1. aqueous cleavage of the Si-H bond of SiH(SiH3)2-H (a cluster model of silicon) by water (helped by ethylenediamine), associative attack at 1 molar etchant, with 3 more water molecules included explicitly: r²SCAN-D4/SMD//B3LYP-D4 (remark: this method missed its lab check) Gibbs free energy of the reactant complex relative to the separated reactants at 25 °C 29.4 kJ/mol, relative Gibbs energy of TS1 (Si-O formation, 25 °C, separated reactants taken as zero) 64.2 kJ/mol, ΔG(separated reactants → intermediate adduct) at 25 °C 56.7 kJ/mol, ΔG‡ of TS2 (Si–H scission with H transfer, 25 °C) measured from the separated reactants 67.9 kJ/mol, ΔG(separated reactants → product complex) at 25 °C -41.6 kJ/mol
2. gaseous InMe2(OSiH3), name: dimethyl(siloxo)indium: ωB97X-D3(BJ) zero-point energy correction 2.742 eV
3. LaCu2Ge2 (I4/mmm), r²SCAN geometry: LAK + Boltzmann transport with a constant relaxation time (remark: the same calculation in r2SCAN missed its lab check on Hall coefficients for a constant mean free path) ordinary Hall effect (OHE) coefficient in a weak a-axis magnetic field at 295 K (negative for electrons) 3.15 ×10⁻¹⁰ m³/C, ordinary weak-field Hall coefficient at 295 K with the field along the c axis (negative for electron-like carriers) 0.522 ×10⁻¹⁰ m³/C, direction-averaged ordinary low-field Hall coefficient RH at 295 K (negative for electrons) 2.27 ×10⁻¹⁰ m³/C
4. gaseous LaBr3, name: lanthanum tribromide: PBE0-D3(BJ)//ωB97X-D3(BJ) ionization energy without geometry relaxation 9.96 eV
5. amorphous In-Ga-Zn oxide (In:Ga:Zn = 1:3:2), O atom (bonded to 1 In, 1 Ga and 1 Zn at 1.80 to 2.07 Å), defect-free, quenched sample 1: HSE06 on r²SCAN geometries (remark: such values missed their lab check; a learned potential made the glass) ¹⁷O quadrupolar coupling constant C_Q 3.66 MHz
6. rutile SnO2 (P42/mnm), Ca on Sn's site, charge -2, atom: O with 2 Sn at 1.97 to 1.99 Å and 1 Ca at 2.25 Å, 2.2 Å from the defect: PBEsol ΔSCF on r²SCAN geometries (remark: such values missed their lab check) ΔEB(O 1s) relative to the perfect crystal -1.53 eV
7. H-covered Si(001)-(2×1) with unrebonded SB step edges, apart from the reacting sites, reaction SiHCl3(g) → SiCl3* + H* (dissociative adsorption) at two neighbouring atoms of a step's edge (bare Si and bare Si), slab model with a 4.73 nm² lateral cell: RPBE//r²SCAN+rVV10 (remark: not checked against measurements) reactant adsorption energy (negative if bound) 0.28 eV, overall reaction energy, from the separated reactants to the product -1.15 eV
8. Pb2ZrTiO6 (PZT 50/50) (R3m), antimony substituting for titanium: HSE06 (remark: this charge state isn't settled) d_min(Sb–O), q = +1 1.96 angstrom, Sb dopant offset from the lattice site at q = +1 0.13 angstrom, d_min(Sb–O), q = -1 2.06 angstrom, Sb dopant offset from the lattice site at q = -1 0.13 angstrom
9. Mo5Si3 (pentamolybdenum trisilicide) (I4/mcm), molybdenum vacancy: r²SCAN + transition-state theory with r²SCAN vibrations (remark: this method missed its lab check on diffusion in compounds) log10 of the defect diffusion coefficient along the c axis in cm²/s at 300 °C -19.6
10. a-SiO2 (4.1 OH/nm²), reaction toluidine → C7H8N* + H* (by N-H scission, opening one of the surface's Si-O bonds; toluidine = p-toluidine), supercell area 1.45 nm², p_gas = 10 Pa: transition-state theory on ωB97M-V//r²SCAN+rVV10 (remark: r2SCAN+rVV10 missed its lab check on sticking probabilities; one patch of a glass that a learned potential made; the product can fall back, so it assumes a further step that takes 1 s; the slab has a lower form; with estimated vibrations) log10 of the net turnover frequency in s⁻¹ at 150 °C, neglecting competing reactions -11.2, log10 of the net turnover frequency in s⁻¹ at 250 °C, neglecting competing reactions -12.0, log10 of the net turnover frequency in s⁻¹ at 350 °C, neglecting competing reactions -12.5, log10 of the net turnover frequency in s⁻¹ at 450 °C, neglecting competing reactions -12.9
11. the gas-phase abstraction InF3 + H → InF2 + HF: ωB97M-V//ωB97X-D3(BJ) heat of reaction ΔH at 298 K -137.4 kJ/mol, reaction Gibbs energy ΔrG at 100 °C and 1 bar -152.9 kJ/mol, reaction Gibbs energy ΔrG at 200 °C and 1 bar -156.8 kJ/mol, reaction Gibbs energy ΔrG at 300 °C and 1 bar -160.6 kJ/mol, reaction Gibbs energy ΔrG at 400 °C and 1 bar -164.1 kJ/mol
12. polar orthorhombic (Pca21) Hf0.5Zr0.5O2 with S on 3.12% of the anion sites, zero stress, one Hf16Zr16O62S2 special quasirandom structure (SQS): r²SCAN+rVV10 density ρ 8.195 g/cm^3, effective polar-mode frequency 300 cm-1
13. wurtzite AlN (P63mc), Gd on Al's site, in the growth that favours it most, with chemical potentials relative to the elements of -2.62 eV for Gd and -2.23 eV for Al: r²SCAN with HSE06 band edges + a polaron self-interaction correction (remark: not converged with the cell's size; the guest's 4f shell is frozen; not checked against measurements) formation energy E_f of the defect with charge +1 for a Fermi level at the top of the valence band 1.77 eV
14. TaSi2 (tantalum disilicide) (P6222), tungsten substituting for silicon: optB86b-vdW on r²SCAN geometries (remark: not checked against measurements) E_sol(W), μ_W = E_bulk(W), μ_Si = E_bulk(Si) 2.49 eV
15. amorphous InGaZnO4 cooled from the melt at 3 K/ps, O atom (neighbours Ga at 1.79 Å (which has 3 O), In at 2.14 Å (5 O), In at 2.25 Å (6 O); 1.99 Å from the defect) at an O vacancy (charge +2; the missing O was bonded to 1 In and 2 Ga; nearest metals Ga at 2.2 Å, In at 2.5 Å, Ga at 2.7 Å, Ga at 3.2 Å and In at 3.7 Å): LAK on r²SCAN geometries (remark: such values missed their lab check; a learned potential made the glass; includes a lasting rearrangement of the glass) ¹⁷O quadrupolar coupling constant C_Q 5.40 MHz, η (EFG) 0.40
16. H2O* on hexagonal La2O3(0001) hydroxylated to 10.0 OH per nm², undissociated, 0.83 molecules/nm²: r²SCAN+rVV10 (remark: one of several forms of this termination; the surface is metastable, as it has a lower form) energy cost of deforming the surface to its adsorbed geometry 0.28 eV, molecular deformation energy on adsorption 0.28 eV, ΔE_int of the deformed adsorbate and slab -1.52 eV, nonlocal correlation contribution to the adsorption energy (dispersion) -0.12 eV, ΔZPVE upon adsorption 0.05 eV, highest-frequency harmonic mode of the adsorbate 3856 cm-1
17. hydroxylated α-Al2O3(0001), with 15.3 bridging OH per nm², reaction O-H* + Mo(NtBu)2(NMe2)2 → O-Mo(NtBu)2(NMe2)* + HNMe2 (first ligand exchange), 1.37 nm² cell: rev-vdW-DF2//r²SCAN+rVV10 (remark: r2SCAN+rVV10 missed its lab check on barriers; includes a rearrangement after desorption) max(Ej − Ei) over all states i and later states j of the reaction path, including the desorbed state 0.77 eV
18. RhAl (rhodium aluminide) (Pm-3m), randomly placed Rh vacancies, c = 11.8/100 per lattice site, or 24% relative to Rh sites only: PBEsol root mean square deviation (RMSD) of atomic positions from the lattice sites 0.08 angstrom, largest principal strain against the perfect crystal at equal volume (in any cell, uncertain by up to 2 points) 0.4 %
19. substrate-free film of 2 cation layers cut parallel to (10-10) from a wurtzite-type GaN crystal (P63mc), without adsorbed species: r²SCAN on r²SCAN+rVV10 geometries (remark: not checked against measurements; the film left that phase as it relaxed, and what it became depends on the search) slab energy in excess of the bulk crystal divided by the total area of both surfaces 1.652 J/m^2, formation energy E_f with respect to bulk wurtzite (P63mc) 851.8 meV per cation, absolute vacuum-level difference between the two surfaces 0.00 eV
20. N-doped diamond (Fd-3m) with [N] = 1.4×10²¹ cm⁻³ (0.781 at.% on C sites), periodically repeated neutral impurity with 3m point symmetry, at the pure host's r2SCAN lattice constants, SOC not included: r²SCAN (remark: not checked against measurements; one dopant per cell can't show mixed charge states) host-band free-carrier density normalised to the dopant density 0.00
21. gas-phase ligand exchange Ti(N(CH3)2)4 + Si2H6 → TiH(N(CH3)2)3 + CH3N(CH3)SiH2SiH3: ωB97X-D3(BJ) reaction entropy ΔSr (298 K, 1 bar) 20.6 J/(mol K), ΔZPE of reaction 2.1 kJ/mol
22. polar orthorhombic (Pca21) ZrO2 with La on 12.5% of the cation sites and F on 6.25% of the anion sites, stress-free, one quasi-random Zr28La4O60F4 cell, uniform polarization reversal with oxygen crossing the cation planes, through Pbcm: HSE06 on r²SCAN+rVV10 geometries computed energy gap (at the transition state) 5.19 eV
23. *SiHN(C(CH3)(NCH3))(CH3) dissociation to *SiN(C(CH3)(NCH3))(CH3) + *H on the Si termination of RhSi(011) (MnP-type cell with b < a < c): harmonic transition-state theory on RPBE//rev-vdW-DF2 log10(kf/s⁻¹) at 200 °C 11.7, log10(kf/s⁻¹) at 300 °C 12.0, log10(kf/s⁻¹) at 400 °C 12.2, log10 of the backward rate constant in site⁻¹ s⁻¹ at 300 °C and unit coverages 8.9
24. 5-layer stack of BN in Ab Bc Ca Ab Ba stacking, bottom-up stacking notation, uppercase anions: r²SCAN+rVV10 (remark: not checked against measurements) ΔV (electrostatic potential averaged over atomic sites, layer 2 − layer 1, counted from the bottom) 143.1 mV, number of electrons transferred per unit area from layer 1 to layer 2 above it -3.27 ×10¹² cm⁻², ΔV (electrostatic potential averaged over atomic sites, layer 3 − layer 2, counted from the bottom) 126.1 mV, number of electrons transferred per unit area from layer 2 to layer 3 above it -3.21 ×10¹² cm⁻², ΔV (electrostatic potential averaged over atomic sites, layer 4 − layer 3, counted from the bottom) 121.5 mV, number of electrons transferred per unit area from layer 3 to layer 4 above it -3.22 ×10¹² cm⁻²